First-principles data

crystal  symmetry  case  theory  result
Ta4VW3  Pmmm, #47  -  r²SCAN  closest Ta–W contact distance 2.76 Å; closest Ta–V contact distance 2.79 Å
La3In4Ge  I4/mcm  -  r²SCAN  mean net atomic charge of La from Bader analysis 1.39 e; mean net atomic charge of In from Bader analysis -0.70 e; mean net atomic charge of Ge from Bader analysis -1.37 e
NpCo2Si2  I4/mmm  -  r²SCAN  net magnetic moment μ 0.00 μ_B/atom
Ca3Zn2Sb4  C2/m, #12  121Sb Mössbauer spectrum  r2SCAN+rVV10  average Mössbauer isomer shift (IS) referenced to InSb 0.62 mm/s
Mg2Pd3Zn  Cmmm, #65  -  r²SCAN  ε_2 at 0.5 eV excluding the intraband (Drude) term 40; ε_2 at 0.75 eV excluding the intraband (Drude) term 27; ε_2 at 1 eV excluding the intraband (Drude) term 19; ε_2 at 1.25 eV excluding the intraband (Drude) term 14; ε_2 at 1.5 eV excluding the intraband (Drude) term 12; ε_2 at 2 eV excluding the intraband (Drude) term 9.5
La5In2Sb  I4/mcm, #140  -  r²SCAN  number of electrons in occupied 5d states per La atom 2.2; La 5d-band center vs. E_F (occupied states) -1.46 eV; number of electrons in occupied 4f states per La atom 0.1; La 4f-band center vs. E_F (occupied states) -1.02 eV; number of electrons in occupied 5s states per In atom 1.1; In 5s-band center vs. E_F (occupied states) -5.32 eV
Ca2Pt6B  Fm-3m, #225  -  r²SCAN  mean atomic volume 15.9 A^3/atom
MoNiIr2  I4/mmm, #139  -  r²SCAN  ε_2 at 3 eV excluding the intraband (Drude) term 40; ε_2 at 5 eV excluding the intraband (Drude) term 8.1
SrZnIn  Pnma, #62  -  r²SCAN  mean net atomic charge of Sr from Bader analysis 1.33 e; mean net atomic charge of Zn from Bader analysis -0.58 e; mean net atomic charge of In from Bader analysis -0.75 e
Br  Cmce, #64  -  r2SCAN+rVV10 shifted to the HSE06 gap  refractive index extrapolated to infinite wavelength 2.50; optical permittivity ε_opt 6.26; real part of the complex refractive index at 589 nm 2.87; zero-frequency electronic birefringence Δn(0) 1.450; birefringence at 589 nm 1.988; E_onset (direct absorption, α = 1/μm) 2.88 eV
Sc2Fe3Co  R-3m, #166  -  r²SCAN  ε_2 at 3 eV excluding the intraband (Drude) term 15; ε_2 at 5 eV excluding the intraband (Drude) term 8.3
SrIrAl4  Cmcm, #63  -  r²SCAN  ε_2 at 3 eV excluding the intraband (Drude) term 11; ε_2 at 5 eV excluding the intraband (Drude) term 5.0
KMn5S8  P-1, #2  -  r2SCAN shifted to the HSE06 gap  computed absorption edge offset above E_g 0.19 eV; E_onset (direct absorption, α = 10/μm) 1.37 eV; 589 nm absorption coefficient due to k-conserving transitions 33 per μm; ideal PCE at 0.5 μm absorber thickness (direct transitions only) 26.2 %
Ba2MgAu4Ge3  P-4m2  -  r²SCAN  ε_2 at 3 eV excluding the intraband (Drude) term 12; ε_2 at 5 eV excluding the intraband (Drude) term 6.0
Sr2Pd3Cu  R-3m, #166  -  r²SCAN  strontium electric field gradient (V_zz) 0.05 ×10²¹ V/m²; quadrupole asymmetry parameter for strontium 0.00; magnitude of the Sr quadrupole coupling constant 0.370 MHz; highest Sr NQR frequency 0.062 MHz; palladium electric field gradient (V_zz) -12.7 ×10²¹ V/m²; quadrupole asymmetry parameter for palladium 0.47
Nb3Mn  Cmcm  -  r²SCAN  mean net atomic charge of Nb from Bader analysis 0.13 e; mean net atomic charge of Mn from Bader analysis -0.39 e
BaLaTi2O6  P4/mmm, #123  -  r2SCAN+U  reflectance at 450 nm 12 %; reflectance at 550 nm 11 %; reflectance at 633 nm 9 %; reflectance at 650 nm 8 %
Au4Ge  Cmmm  -  r²SCAN  unscreened Drude plasma energy 7.59 eV; smallest principal Drude plasma energy ħω_p 7.28 eV; localised surface plasmon Q factor (−ε_1/ε_2) for 633 nm light 1.0; solar energy absorption of an opaque layer 26 %; T_vis of a 10 nm film 34 %; width of the hyperbolic region 0.00 eV
K2UZrO6  Fm-3m  -  r²SCAN  K/μ 1.84; P-wave velocity V_P 6.80 km s⁻¹; transverse sound velocity 3.82 km s⁻¹; average acoustic velocity 4.25 km s⁻¹; Θ_D 516 K; glass limit of κ_lat 1.3 W/m-K
Ba3Pd4Bi2  C2/m  -  r2SCAN+rVV10  Pd–Pd nearest-neighbor distance 2.75 Å; closest Pd–Bi contact distance 2.79 Å; closest Ba–Pd contact distance 3.07 Å
Ni2TaGa  P63/mmc, #194  -  r²SCAN  μ_Ni 0.08 Bohr magnetons
MnRh2Ga4  P4/mmm, #123  -  r²SCAN  mean atomic volume 14.9 A^3/atom
Ca2Ir2Ge  C2/c, #15  -  r²SCAN  formation energy from the elements -0.71 eV atom⁻¹
Rb3La2InO6  C2/m, #12  -  HSE  computed direct band gap 4.22 eV; computed E_g (with SOC) 4.18 eV